Calculated properties

We ran r2SCAN+rVV10 on an Ir monomer on W(110) and found that its shortest distance to an W atom at the most stable adsorption site is 2.44 Å, its zad − z_top(clean) at the lowest-energy site is 1.82 Å, its atoms-in-molecules (AIM) charge at the lowest-energy site is -0.89 e and its adatom local spin magnetic moment, magnitude, by Hirshfeld analysis at the energetically most favourable site is 0.00 μB.